Calculated properties

gaseous HfCp2(OMe)2, name: bis(cyclopentadienyl)dimethoxohafnium
functional: binary-encounter-Bethe (BEB) theory on G0W0 levels//ωB97X-D3(BJ)
remark: not checked against measurements
ionization rate constant Kiz for Maxwellian electrons at Te = 2 eV: 1.5e-15 m³/s
ionization rate constant Kiz for Maxwellian electrons at Te = 3 eV: 1e-14 m³/s
ionization rate constant Kiz for Maxwellian electrons at Te = 5 eV: 5.8e-14 m³/s
ionization rate constant Kiz for Maxwellian electrons at Te = 10 eV: 2.8e-13 m³/s

gaseous TaF4(NiPr2), name: (diisopropylamido)tetrafluorotantalum
functional: PBE0-D3(BJ)//ωB97X-D3(BJ)
remark: not checked against measurements; the ion is at best metastable
ionization energy (adiabatic): 8.28 eV

uncovered (111) face of copper, C atom (bonded to 3 H and C; one of 6 alike) of intact adsorbed Mo(NtBu)2(NMe2)2, surface coverage 0.67 nm⁻²
functional: r²SCAN on r²SCAN+rVV10 geometries
C Bader charge (ground state): 0.00 e
full span of initial-state C 1s XPS shifts within the set of like atoms (highest − lowest): 0.47 eV

bixbyite indium sesquioxide, complex formed by In-site Mg and an In vacancy (Mg_In–V_In), 6-fold O-coordinated In site (mean distance 2.18 Å) and 6-fold O-coordinated In site (mean distance 2.19 Å), total magnetic moment 3 μB for q = +1 and 2 μB for q = 0
functional: DD-r²SCAN
remark: the same atoms are lower as another defect; such values missed their lab check
photoluminescence linewidth at 0 K for recombination of a conduction-band electron with the defect in charge state +1: 0.48 eV

Pt at the coincidence interface of Cu(111) with cubic (3C) SiC(111) terminated by Si, Γ = 1/0.72 atoms/nm², 13:9 interface supercell, twisted by 13.9°, SiC lattice strained -1.4% and -1.4%
functional: PBEsol
remark: the same calculation in r2SCAN missed its lab check; an idealized interface, with no sites tried inside the SiC; the conductor would break within itself first
solute-induced change in the work of separation per solute atom in the Rice-Wang model, solute on the Cu side after fracture (negative = embrittling): 0.30 eV

Ga-Zn-O in the amorphous phase (Ga:Zn at. ratio 5:1), O atom (bonded to 2 Ga and 1 Zn; 2.59 Å from the defect) at interstitial H (charge -1; as H on metal; nearest metals Zn at 1.7 Å, Ga at 1.7 Å, Ga at 2.6 Å, Ga at 2.6 Å and Ga at 3.3 Å)
functional: HSE06 on r²SCAN geometries
remark: such values missed their lab check; a learned potential made the glass; usually not the lowest form at this charge
electric quadrupole coupling constant C_Q of the O-17 nucleus: 5.66 MHz

zinc blende ZnS(110), unpassivated, etch step SOCl2(g) → Cl (on 1 Zn) + SOCl (on 1 S) (SOCl2 breaking its S-Cl bond), lateral cell area of 1.22 nm²
functional: r²SCAN+rVV10
remark: the saddle may be that of another motion
Bader charge of the reacting Zn atom at the transition state: 1.02 e
Bader charge of the reacting Cl atom at the transition state: -0.63 e

tetragonal SrTiO3(001) with SrO termination, initially bare, after exchange of 0.8 O/nm², each for 2 F, lateral cell area of 1.21 nm²
functional: r²SCAN+rVV10
mean net atomic charge (Bader) before modification, surface Ti that gains 1 added F neighbors: 2.32 e
Q_Bader (mean, after modification) of surface Ti bonded to 1 added F: 2.31 e
mean Ti–O back-bond length before modification, for back bonds that stay intact, surface Ti bonded to 1 of the added F: 1.957 Å
post-modification average Ti–O back-bond distance (unbroken bonds) at surface Ti sites with 1 added F: 1.910 Å

Rh(CH2CHCHCH2)Cp adsorbed on Rh(211) precovered with 7.3 CO per nm², simulation cell of 1.78 nm² in the surface plane
functional: rev-vdW-DF2
remark: this method missed its lab check on clean surfaces; it binds differently on the clean surface
change in E_ads with respect to the pristine surface (positive = less strongly bound): 0.73 eV

bare Ti(0001), reaction CoCp(CO)2 → Co(C5H5)(CO)* + CO* (dissociative adsorption), 1.19 nm² cell
functional: rev-vdW-DF2//r²SCAN+rVV10
remark: not checked against measurements; its electronic state is in doubt; may bind too weakly, as it quenches the slab's magnetism in r2SCAN+rVV10; r2SCAN+rVV10's magnetism here may be an artefact
precursor-state adsorption energy before reaction (negative = bound): -7.55 eV

V_O with added N near the a-SiO2/a-InGaZnO4 interface (model 2), depth in a-SiO2 = 0.5 Å, relative to interface 2
functional: HSE06
remark: one site in one model
M_tot (spin) for charge state +4: 1 Bohr magnetons
length of the shortest bond formed by the N atom, with O, charge state +4: 1.134 Å
IAO charge of the N atom, charge state +4: 0.13 e
largest atomic Hirshfeld spin population, on N, charge state +4: 0.45 Bohr magnetons

CH2NCCH(ads) → CHCN(ads) + CH2(ads) on η2-phase CuAl(001), Al/Cu-terminated, Miller indices referred to axes b < c < a
functional: rev-vdW-DF2
stretched N-C bond length in the TS geometry (bond breaking): 2.71 Å
modulus of the imaginary harmonic frequency of the transition structure on a rigid slab: 160 cm^-1
net Bader charge on the adsorbate in the activated complex: -2.11 e
zero-point energy correction to the forward activation energy: -0.15 eV

solid Tl(acac), molecular crystal, space group Iba2, 4 formula units per primitive cell
functional: r²SCAN+rVV10//rev-vdW-DF2
remark: the same calculation in rev-vdW-DF2 missed its lab check on differences between like compounds; the molecule's bonding changes as it leaves the crystal
vibrationless sublimation energy Δ_subE at 0 K: 117.8 kJ mol⁻¹
enthalpy change on sublimation at 298 K: 112.8 kJ mol⁻¹

single Cr adatom on clean TaC(100)
functional: RPBE
remark: the same calculation in r2SCAN+rVV10 missed its lab check on metal adatoms
atomic adsorption energy with respect to the isolated atom (negative means binding): -1.595 eV

decomposition of CH2C* to CHC* + H* over aluminum-terminated Al3Ti(110) with preadsorbed carbon (10.7 atoms/nm²), simulation cell of 1.4 nm² in the surface plane
functional: RPBE//rev-vdW-DF2
remark: not checked against measurements; the surface itself rearranges; the layer rearranges into a lower form than its reference; the layer rearranges into a higher form than its reference, and a lower one may exist; the layer has a lower arrangement that the search missed; may include a further rebuilding of the surface
reaction energy E_rxn, non-interacting separate adsorbates: -0.36 eV

ZnTe (F-43m) with Na on 6.25% of the Zn sites (1.1×10²¹ cm⁻³), periodic array of neutral dopants, at the undoped r2SCAN+rVV10 lattice, no spin-orbit coupling
functional: TASK on r²SCAN geometries
remark: the same calculation in HSE06 missed its lab check
optical band gap widening: 0.452 eV
optical effective mass of the valence-band holes: 0.640 m₀
unscreened free-carrier plasma energy: 1.55 eV

Si3N4 on the polar faces of Al0.25Ga0.75N, Si atom (bonded to 3 N at 1.73 to 1.77 Å and 1 Si at 2.64 Å; 1.3 Å from the defect's centre; 3.3 Å into the amorphous Si3N4 from the interface at the N face (000-1) of Al0.25Ga0.75N) at an N vacancy (charge -1; 4.0 Å into the amorphous Si3N4 from the interface at the N face (000-1) of Al0.25Ga0.75N) in a stack
functional: HSE06
remark: one small model of the interface; a bond of the stack has broken
ground-state intrinsic atomic orbital (IAO) charge on the silicon atom: 0.98 e

amorphous InGaZnO4 surface carrying 6.9 × 10¹⁴ OH/cm², band of the bend of OH bonded to Ga (the lower in wavenumber of 2 such; one mode per cell) at the reacting site before the step O-HfCl3* + H2O → O-HfCl2(OH)* + HCl (earlier: HfCl4 binds at O-H and loses Cl as HCl), lateral cell size 1.2 nm²
functional: rev-vdW-DF2
remark: such values missed their lab check in r2SCAN+rVV10; one small patch, and a learned potential made the glass; other bonds also changed, which the equation doesn't show
harmonic wavenumber: 842 cm^-1

SiH3N(CH3)2 adsorbed on Si-terminated C54-TiSi2(111) precovered with 3.9 (Cp) per nm², simulation cell of 1.82 nm² in the surface plane
functional: optB88-vdW//rev-vdW-DF2
remark: the same calculation in rev-vdW-DF2 missed its lab check on clean surfaces; it may split as it lands; the layer has a lower arrangement that the search missed
adsorption energy, with more negative values meaning stronger binding: -0.55 eV

rutile germanium oxide in P42/mnm, complex formed by O-site F and O-site N (F_O–N_O), charge +1, spin 1/2, about C2v symmetry, nucleus: F with 3 Ge at 2.01 to 2.07 Å, part of the defect, 2.46 Å from the atom with the most spin
functional: r²SCAN on HSE06 geometries
remark: in a test radical the isotropic part was over 25% off the all-electron value
isotropic ¹⁹F hyperfine coupling constant: -35.9 MHz
axial component b of the fluorine-19 hyperfine interaction (A∥ = a_iso + 2b): 4.11 MHz

SiH3-SiH3 silicon cluster model with its Si-Si bond oxidized by HO2⁻ in aqueous solution, reactants plus 4 explicit H2O, etchant conc. 1 M, multistep oxidative route
functional: ωB97M-V/SMD//B3LYP-D4
remark: this method missed its lab check
gas-phase electronic contribution to the activation free energy at 25 °C: -51.9 kJ mol⁻¹
implicit solvation term in ΔG‡ (25 °C): 63.8 kJ mol⁻¹
ZPE part of the Gibbs barrier (25 °C): 3.7 kJ mol⁻¹
thermal enthalpy contribution to the Gibbs free energy of activation at 25 °C: 2.5 kJ mol⁻¹
contribution of the entropy of activation to ΔG‡ at 25 °C (−TΔS‡): 41.3 kJ mol⁻¹

gas-phase reaction Hf(CH3O)3Cp + Si(NH2)4 → Hf(CH3O)3(NH2) + Si(NH2)3(cyclo[CHCHCHCHCH]), second reactant: a molecular model of an amino group; surface modeled: silicon nitride
functional: ωB97X-D3(BJ)
ΔrS(298 K, 1 bar): 58.9 J/(mol K)

V_O defect in the interface region of a-ZrO2 on a-SiO2, depth in a-ZrO2 = 1.2 Å, relative to interface 1
functional: HISS
remark: one site in one model; shallow levels aren't counted; the defect moves or rebonds away from this site; a lower structure may be missing
stable charge state at the a-ZrO2 VBM: 2 e
stable charge state with the Fermi level at the conduction band minimum of a-ZrO2: 0.00 e

Pd_Mo in MoSi2(110) (tetragonal, Mo/Si termination, site depth 4.6 Å)
functional: RPBE on rescaled rev-vdW-DF2 geometries
remark: the same calculation in rev-vdW-DF2 missed its lab check on pure metals
substitution energy of Pd for Mo relative to bulk Pd and bulk Mo: 2.06 eV

w-aluminum nitride, complex formed by Al-site Ca and Al-site Zn (Ca_Al–Zn_Al), charge -1, spin 1/2, about Cs symmetry, nucleus: Al with 4 N at 1.87 to 1.90 Å, 4.5 Å from the atom with the most spin, mean of 2 alike
functional: HSE06
quadrupole coupling constant CQ(²⁷Al): 2.46 MHz
asymmetry parameter of the electric-field-gradient (EFG) tensor: 0.78
Voronoi atomic spin population ρ: 0.003 electrons
p contribution to the site's PAW-sphere spin magnetisation: 0.002 electrons
d contribution to the site's PAW-sphere spin magnetisation: 0.001 electrons

β-Si3N4(0001) with 6.0 NH2 and 6.0 NH per nm², reaction Ta-N-H* + BCl3 → Ta-N-BCl2* + HCl (next cycle's ligand exchange; following N-H* + TaCl5 → N-TaCl4* + HCl and then N-TaCl4* + NH3 → N-TaCl3(NH2)* + HCl and then N-TaCl3(NH2)* + NH3 → N-TaCl2(NH2)2* + HCl and then N-TaCl2(NH2)2* + NH3 → N-TaCl(NH2)3* + HCl and then N-TaCl(NH2)3* + NH3 → N-Ta(NH2)4* + HCl; the grafted Ta is bonded to one NH of the surface), 1.50 nm² cell
functional: HSE06-D3(BJ)//r²SCAN+rVV10 with a ωB97M-V cluster correction
remark: not checked against measurements
energy of adsorption of the unreacted species (exothermic taken as negative): -2.20 eV
reaction energy after byproduct desorption, relative to the separated reactants: -0.67 eV
ΔE_rxn from separated reactants to products still adsorbed on the surface: -1.86 eV
ΔE_des (gaseous product): 1.19 eV

bilayer of GaSe-type GaInS2 (S-Ga-In-S from the bottom) on PtSe2 in AbC CbbC stacking, stacking sequence read from the bottom up, capital letters denote anions, lattice-matched by strain
functional: optB86b-vdW
remark: not checked against measurements
potential step (top vacuum minus bottom vacuum): -291.1 mV

amorphous In-Ga-Zn oxide (In:Ga:Zn = 10:1:1), In atom (bonded to 6 O; 3.82 Å from the defect) at an O vacancy (charge 0; the missing O was bonded to 3 In and 1 Zn; nearest metals In at 2.1 Å, In at 2.1 Å, Zn at 2.6 Å, In at 2.9 Å and Zn at 3.7 Å)
functional: r²SCAN
remark: such values missed their lab check, which had only other elements; a learned potential made the glass
¹¹⁵In NMR quadrupolar coupling parameter C_Q: 143 MHz
EFG tensor asymmetry: 0.22

4H-SiC in P63mc, F on C's site next to Mg on Si's site, 4H polytype, charge -1, Cs symmetry, atom: the defect's F, with 1 Si and 1 Mg as neighbours
functional: r²SCAN
largest eigenvalue of the on-site force-constant matrix (all other atoms held fixed): 30.3 eV/Å²
self-force constant along the middle principal axis with the rest of the lattice frozen: 6.22 eV/Å²
on-site force constant along the softest direction (all other atoms fixed): 3.56 eV/Å²

anatase TiO2 with 1 W for Ti and 2 N for O in 16 formula units, lowest arrangement found, stress-free, space group Pm, the ideal anatase cell's axes a ≤ b, single domain at 0 K and fixed strain
functional: r²SCAN+rVV10 with PBEsol's Born charges and ε∞
remark: this method missed its lab check
effective dielectric constant along the b axis over a ±1 MV/cm field range: 61.0
induced dipole moment per unit volume along b at 1 MV/cm (dielectrically stiffer sense): 5.27 μC/cm2
volumetric capacitive energy density at 1 MV cm⁻¹ along b, for the field sign giving the smaller induced polarization: 2.63 J/cm³
ΔPb from 0 to 1 MV/cm (E ∥ b, softer sense): 5.35 μC/cm2
volumetric capacitive energy density at 1 MV cm⁻¹ along b, for the field sign giving the larger induced polarization: 2.67 J/cm³

the reaction Rh(CH2CHCH2)(CO)2* → Rh(CH2CHCH2)(CO)* + CO* on Al/Rh-terminated RhAl(110) precovered with 4.0 Al(CH3) per nm², 1.01 nm² cell
functional: rev-vdW-DF2
remark: this method puts whole depositions too far uphill; an adsorbed state may be short-lived
reaction energy E_rxn, non-interacting separate adsorbates: -0.81 eV

cubic yttrium(III) oxide in Ia-3, Y-site Si (Si_Y), 6-fold O-coordinated Y site, mean distance 2.28 Å, total magnetic moment 0 μB for q = -1 and 1 μB for q = -2, metastable configuration for q = -1
functional: r²SCAN
remark: it has rearranged away from the named sites; such barriers missed their lab check, and real ones can be far lower
classical e⁻ capture barrier (CCD curve crossing, q_initial = -1): 0.03 eV
Marcus barrier for conduction-band electron capture by the -1 charge state: 0.03 eV